Calculated properties

Q: What does r2SCAN+rVV10 give for the sodium bismuth copper bromide NaBiCuBr5 in #15?
A: The band centre from the valence band top (filled shells, Br 4p) is -3.13 eV.

Task: estimate the DFT-r2SCAN result for NbP4O12 in #15.
Answer: Curie Weiss temperature -7.9 K

Q: What does r2SCAN+rVV10 give for K2NaOI in #123?
A: The nearest neighbours (Na–O) is 2.28 Å, the nearest neighbours (K–O) is 2.68 Å and the nearest neighbours (K–I) is 3.52 Å.

Task: estimate the r2SCAN+U result for the zinc manganese tantalum oxide Zn2MnTaO6 in #1.
Answer: distance to the next valence band of its spin 0.65 eV